Calculated properties

We ran r²SCAN+D3(BJ) on Mo4S3Se4Te (Cm) (+1.6% uniaxial strain along [010]) and found that its volume is 20.3 Å³ per atom.